First-principles data

Within hybrid DFT (HSE06), Co3W (space group Pm-3n) is found to have a net magnetic moment of 0.73 μB/atom.
Within optPBE-vdW, FeGe2F6 (space group P-1) (-3% biaxial strain in the (001) plane, other dimensions held) is found to have a largest spin moment on one atom of 3.642 μB.
AsBiMg2O6 (space group R3) was studied in DFT-PBEsol, where its lowest optical phonon at the zone centre (negative if imaginary) equals 120.1 cm⁻¹, its mean electronic relative permittivity equals 4.939, its long-wavelength refractive index (mean over directions) equals 2.222 and its birefringence (extraordinary less ordinary index) equals 0.017.
Within vdW-DF, CoIrTi4 (space group P4/mmm) (remark: doubtful: it includes the strain energy of another functional's geometry) is found to have a formation energy of -0.47 eV/atom.
Fr3RbBrCl3 (space group Amm2) (on the lattice of Fr3KBrCl3) was studied in DFT-PBEsol, where its calculated band gap equals 4.12 eV.
Within SOGGA11, In2N4SnZn (space group Pm) is found to have a volume of 14.6 Å³/atom.
InOSc3 (space group Pm-3m) was studied in OFR2, where its density of states within about 0.2 eV of the Fermi level equals 0.659 states/eV per atom.
BaBi2In4 (space group C2/m) was studied in PET-OMAD-S (machine-learned potential) (remark: doubtful: it relaxed to a cell whose proportions differ from the given one's by over 8%; without LO-TO splitting), where its highest zone-center phonon frequency equals 129 cm-1.
GeIn4STe6 (space group P-3m1) (-1% biaxial strain in the (0001) plane) was studied in r²SCAN+rVV10, where its density of states within about 0.4 eV of the Fermi level equals 0.257 states/eV per atom, its energy relative to the unstrained cell equals 1.716 meV/atom and its mean in-plane stress, positive in tension equals -0.891 GPa.
Within r²SCAN+rVV10, Mo2PtSe2Te4 (space group P-6m2) (-1% biaxial strain in the (0001) plane) is found to have a calculated band gap of 0.00 eV.
AsB2P (space group P3m1) (+2.4% biaxial strain in the (0001) plane) was studied in DFT (LDA), where its calculated band gap equals 0.89 eV.
Within hybrid DFT (HSE06), Ag2AlBiO4 (space group P2/m) is found to have a calculated smallest direct gap of 2.691 eV.
Within vdW-DF2, Ti2FeIr2PdZnGa (space group I212121) (+1.2% uniaxial strain along [100]) is found to have a calculated band gap of 0.00 eV.
Hf2N2Se (space group P6_3/mmc) (-0.8% biaxial strain in the (0001) plane) was studied in mBJ, where its calculated smallest direct gap equals 2.748 eV.
aluminium diboride (space group P6/mmm) (+1% uniaxial strain along [11-20]) was studied in r²SCAN+rVV10, where its density of states within about 0.2 eV of the Fermi level equals 0.116 states/eV per atom, its energy relative to the unstrained cell equals 1.607 meV/atom and its uniaxial stress, positive in tension equals 5.888 GPa.
MnFe3PdNi3 (space group Imm2) was studied in optPBE-vdW, where its net magnetic moment equals 1.60 μB/atom.